| Formula | Space group | Case | Theory | Remark | Result |
|---|---|---|---|---|---|
| Mg3ZnO4 | P3m1 | - | PBEsol0 | - | theoretical bandgap 4.46 eV |
| K3H2F | P-3m1 | - | vdW-DF-cx | - | enthalpy of formation -1.23 eV atom⁻¹ |
| ordered Cd0.5Zn0.5S | R3m | under uniaxial strain of -1.6% in the [0001] direction | r2SCAN0 | - | theoretical bandgap 3.46 eV |
| InRu2Cr | R-3m | - | HSE | not the ground state; doubtful | enthalpy of formation 0.06 eV atom⁻¹ |
| Al2ZnAgY | I4mm | - | N12 | - | theoretical bandgap 0.00 eV |
| AgAu2In2 | P-3m1 | - | r²SCAN | - | c-axis resistivity–mean free path product 17.62 10⁻¹⁶ Ω m² |
| ordered InTe0.5Se0.5 | P-6m2 | - | r2SCAN+D3(BJ) | - | enthalpy of formation -0.54 eV atom⁻¹ |
| Ca2LaNi | P4mm | - | r²SCAN | - | theoretical bandgap 0.00 eV |